First-principles data

HSE06 hybrid DFT run on scheelite strontium tungstate, (101)-oriented surface, thickness t = 14.8 Å finished: calculated band gap = 6.10 eV
HSE06 hybrid DFT run on TaNbW₂ in Fm-3m, (110)-oriented surface, thickness t = 4.5 Å finished: calculated band gap = 0.00 eV
SCAN0 run on Mg₄In₂AsPN₈ in Pm finished: calculated band gap = 4.03 eV
HSE06 hybrid DFT run on YGa3As4 in Pmm2 finished: calculated band gap = 1.12 eV
HSE12 run on LaNiAs₂ in P4/nmm, (100)-oriented surface, thickness t = 9.9 Å finished: calculated band gap = 0.00 eV
AM05 run on Hf4GeC2Bi in P-6m2, (11-20) surface, 5.0 Å film finished: calculated band gap = 0.00 eV
vdW-DF2 run on rhodium sesquioxide(II), (010)-oriented surface, thickness t = 10.3 Å finished: calculated band gap = 0.00 eV; vs measured: bulk Rh2O3 (I, R-3c): band gap = 1.4 eV
DFT (PBEsol) run on FeCoNi3 in Cmcm finished: calculated band gap = 0.00 eV
HISS run on La₄Pd₂Ag₅ in P2/m, (100)-oriented surface, thickness t = 7.4 Å finished: calculated band gap = 0.00 eV
sX-LDA run on CdSn₄Te₅ in I4/m finished: calculated band gap = 0.00 eV
HSE06 hybrid DFT run on Pt₂Cu₅ in C2/c, (001)-oriented surface, thickness t = 10.2 Å finished: calculated band gap = 0.00 eV
r²SCAN+rVV10 run on MgPb₂S₂Se in P-3m1 finished: calculated band gap = 0.53 eV
DFT-LDA run on SrBeAsH in P3m1, (11-20)-oriented surface, thickness t = 9.9 Å finished: calculated band gap = 1.12 eV
MS0 run on FeCoPt in I4mm, (100)-oriented surface, thickness t = 5.3 Å finished: calculated band gap = 0.00 eV
MS0 run on La₇YHf₆ in Amm2 finished: calculated band gap = 0.00 eV
HSE06 hybrid DFT run on ZrAuGa, thin (110)-oriented layer, approximately 13 Å thick finished: calculated band gap = 0.00 eV